Q: What does HSE give for Ta2PbSrO7 in C2?
A: The energy relative to the composition-weighted average of Sr2Ta2O7 and Pb2Ta2O7 in their C2/m forms is -2.509 meV/atom.